At the scalar-relativistic PBE0 level, a pair of neutral Na and Au atoms in vacuum (lowest electronic state found, head-on collision, by centre-of-mass energy) (remark: not checked against measurements) shows a r_min at 1 eV of 1.848 angstrom, a r_min at 3 eV of 1.735 angstrom, a r_min at 10 eV of 1.526 angstrom, a r_min at 30 eV of 1.288 angstrom, a r_min at 100 eV of 1.013 angstrom and a r_min at 300 eV of 0.771 angstrom.
According to scalar-relativistic ωB97M-V, a pair of neutral Se and Sb atoms in vacuum (lowest electronic state found, head-on collision, by centre-of-mass energy) (remark: not checked against measurements) has a r_min at 1 eV of 1.877 angstrom, a r_min at 3 eV of 1.808 angstrom, a r_min at 10 eV of 1.655 angstrom, a r_min at 30 eV of 1.443 angstrom, a r_min at 100 eV of 1.160 angstrom and a r_min at 300 eV of 0.913 angstrom.
At the scalar-relativistic CCSD(T) level, an isolated pair of neutral Be and Cd atoms (lowest electronic state found, head-on collision, by centre-of-mass energy) (remark: not checked against measurements) shows a r_min at 3 eV of 1.757 angstrom, a r_min at 10 eV of 1.384 angstrom, a r_min at 30 eV of 1.068 angstrom, a r_min at 300 eV of 0.568 angstrom, a r_min at 1000 eV of 0.3631 angstrom and a r_min at 3000 eV of 0.2258 angstrom.
At the scalar-relativistic r2SCAN level, a pair of neutral Br and W atoms in vacuum (lowest electronic state found, head-on collision, by centre-of-mass energy) (remark: not checked against measurements; lacks spin-orbit coupling, which matters here) shows a r_min at 1 eV of 1.865 angstrom, a r_min at 3 eV of 1.797 angstrom, a r_min at 10 eV of 1.643 angstrom, a r_min at 30 eV of 1.433 angstrom and a r_min at 100 eV of 1.166 angstrom.
According to scalar-relativistic r2SCAN, a pair of neutral Cl and Sr atoms in vacuum (lowest electronic state found, head-on collision, by centre-of-mass energy) (remark: not checked against measurements) has a r_min at 1000 eV of 0.536 angstrom and a r_min at 3000 eV of 0.3619 angstrom.
According to scalar-relativistic PBE0, a pair of neutral Tc and Cs atoms in vacuum (lowest electronic state found, head-on collision, by centre-of-mass energy) (remark: not checked against measurements) has a r_min at 1 eV of 2.179 angstrom, a r_min at 3 eV of 1.992 angstrom, a r_min at 10 eV of 1.765 angstrom, a r_min at 30 eV of 1.525 angstrom, a r_min at 100 eV of 1.240 angstrom and a r_min at 300 eV of 0.978 angstrom.
According to scalar-relativistic r2SCAN, a pair of neutral Mn and La atoms in vacuum (lowest electronic state found, head-on collision, by centre-of-mass energy) (remark: not checked against measurements) has a r_min at 300 eV of 0.849 angstrom, a r_min at 1000 eV of 0.619 angstrom and a r_min at 3000 eV of 0.4453 angstrom.
According to scalar-relativistic LDA, a pair of neutral Xe and Bi atoms in vacuum (lowest electronic state found, head-on collision, by centre-of-mass energy) (remark: not checked against measurements) has a r_min at 300 eV of 1.066 angstrom, a r_min at 1000 eV of 0.795 angstrom and a r_min at 3000 eV of 0.582 angstrom.
At the scalar-relativistic Hartree-Fock level, the isolated neutral Os–Os diatomic system (lowest electronic state found, head-on collision, by centre-of-mass energy) (remark: not checked against measurements) shows a r_min at 300 eV of 0.996 angstrom, a r_min at 1000 eV of 0.768 angstrom and a r_min at 3000 eV of 0.583 angstrom.
At the scalar-relativistic LDA level, a pair of neutral Li and S atoms in vacuum (lowest electronic state found, head-on collision, by centre-of-mass energy) (remark: not checked against measurements) shows a r_min at 1000 eV of 0.2213 angstrom and a r_min at 3000 eV of 0.1157 angstrom.
According to scalar-relativistic r2SCAN, an isolated pair of neutral Cd atoms (lowest electronic state found, head-on collision, by centre-of-mass energy) (remark: not checked against measurements) has a r_min at 1000 eV of 0.714 angstrom and a r_min at 3000 eV of 0.516 angstrom.
According to scalar-relativistic LDA, a pair of neutral V and Pt atoms in vacuum (lowest electronic state found, head-on collision, by centre-of-mass energy) (remark: not checked against measurements) has a r_min at 300 eV of 0.853 angstrom, a r_min at 1000 eV of 0.639 angstrom and a r_min at 3000 eV of 0.4583 angstrom.
At the scalar-relativistic r2SCAN level, a pair of neutral Cr and As atoms in vacuum (lowest electronic state found, head-on collision, by centre-of-mass energy) (remark: not checked against measurements) shows a r_min at 1000 eV of 0.541 angstrom and a r_min at 3000 eV of 0.3811 angstrom.
According to scalar-relativistic ωB97M-V, a pair of neutral F and Cs atoms in vacuum (lowest electronic state found, head-on collision, by centre-of-mass energy) (remark: not checked against measurements) has a r_min at 1000 eV of 0.493 angstrom and a r_min at 3000 eV of 0.3253 angstrom.
According to scalar-relativistic PBE0, a pair of neutral Ar and Ga atoms in vacuum (lowest electronic state found, head-on collision, by centre-of-mass energy) (remark: not checked against measurements) has a r_min at 1 eV of 2.249 angstrom, a r_min at 3 eV of 1.920 angstrom, a r_min at 10 eV of 1.575 angstrom, a r_min at 30 eV of 1.285 angstrom, a r_min at 100 eV of 0.976 angstrom and a r_min at 300 eV of 0.722 angstrom.
At the scalar-relativistic r2SCAN level, an isolated pair of neutral Ca and Re atoms (lowest electronic state found, head-on collision, by centre-of-mass energy) (remark: not checked against measurements) shows a r_min at 300 eV of 0.843 angstrom, a r_min at 1000 eV of 0.615 angstrom and a r_min at 3000 eV of 0.4373 angstrom.
According to scalar-relativistic LDA, a pair of neutral Ne and Sc atoms in vacuum (lowest electronic state found, head-on collision, by centre-of-mass energy) (remark: not checked against measurements) has a r_min at 1000 eV of 0.3931 angstrom and a r_min at 3000 eV of 0.2405 angstrom.
According to scalar-relativistic MP2, a pair of neutral Y and Bi atoms in vacuum (lowest electronic state found, head-on collision, by centre-of-mass energy) (remark: not checked against measurements; lacks spin-orbit coupling, which matters here; less sure, as one determinant describes the pair poorly) has a r_min at 10 eV of 1.865 angstrom.
According to scalar-relativistic CCSD(T), a pair of neutral P and Cu atoms in vacuum (lowest electronic state found, head-on collision, by centre-of-mass energy) (remark: not checked against measurements) has a r_min at 1000 eV of 0.4704 angstrom and a r_min at 3000 eV of 0.3154 angstrom.
According to scalar-relativistic LDA, a pair of neutral H and Pt atoms in vacuum (lowest electronic state found, head-on collision, by centre-of-mass energy) (remark: not checked against measurements) has a r_min at 300 eV of 0.3741 angstrom, a r_min at 1000 eV of 0.2251 angstrom and a r_min at 3000 eV of 0.1313 angstrom.
According to scalar-relativistic PBE0, a pair of neutral Ca and Nb atoms in vacuum (lowest electronic state found, head-on collision, by centre-of-mass energy) (remark: not checked against measurements) has a r_min at 1 eV of 2.047 angstrom, a r_min at 3 eV of 1.847 angstrom, a r_min at 10 eV of 1.586 angstrom, a r_min at 30 eV of 1.337 angstrom, a r_min at 100 eV of 1.051 angstrom and a r_min at 300 eV of 0.811 angstrom.
At the scalar-relativistic CCSD(T) level, an isolated pair of neutral Y and Cd atoms (lowest electronic state found, head-on collision, by centre-of-mass energy) (remark: not checked against measurements; less sure, as one determinant describes the pair poorly) shows a r_min at 1 eV of 2.488 angstrom.
According to scalar-relativistic LDA, a pair of neutral Li and Ga atoms in vacuum (lowest electronic state found, head-on collision, by centre-of-mass energy) (remark: not checked against measurements) has a r_min at 1000 eV of 0.2686 angstrom and a r_min at 3000 eV of 0.1596 angstrom.
At the scalar-relativistic ωB97M-V level, a pair of neutral Y and Tc atoms in vacuum (lowest electronic state found, head-on collision, by centre-of-mass energy) (remark: not checked against measurements) shows a r_min at 1000 eV of 0.661 angstrom and a r_min at 3000 eV of 0.4701 angstrom.